Computed values

Task: estimate the DFT-PBEsol result for tetragonal Pt₂La₃N₃P₂ (space group #139).
Answer: electronic density of states near the Fermi level (within about 0.2 eV) 0.331 states/eV per atom